Calculated properties

formula	case	theory	remark	total-energy difference relative to the preferred form with 2 site symmetry [eV]	mean nearest-neighbour distance of thallium [Å]	displacement of the Tl atom from its ideal lattice site [Å]
In2O3 (Ia-3) with Tl on 1.56% of the In sites (4.8×10²⁰ cm⁻³)	periodic array of neutral dopants, site beside 6 O, at the undoped r2SCAN lattice, a competing form, moved to the site beside 6 O, site symmetry -3	r²SCAN	not checked against measurements	0.06	2.261	0.00